Calculated properties

According to r2SCAN, Zr₄Ti₂C₃S₃ (C2/c, no. 15) has a DOS at the Fermi level of 0.20 per eV per atom.

At the r2SCAN level, Sn₂Mo₁₅S₁₉ (P6₃/m, no. 176) shows a DOS at the Fermi level of 0.43 per eV per atom.

According to r2SCAN+rVV10, ThBiSb (P4/nmm) has a DOS at the Fermi level of 0.32 per eV per atom.

According to r2SCAN, Pd₆Sn₂Te (P6̄2m, no. 189) has a DOS at the Fermi level of 0.33 per eV per atom.